Calculated properties

1. Ti4Cs18O17 (P-1): r2SCAN meta-GGA density 4.70 g/cm³, energy above competing phases 13 meV/atom, cohesive energy 4.15 eV/atom
2. Pd13Ge2 (P-1): r2SCAN meta-GGA density 11.33 g/cm³, energy above competing phases 32 meV/atom, cohesive energy 4.29 eV/atom, states at Fermi level 0.65 per eV per atom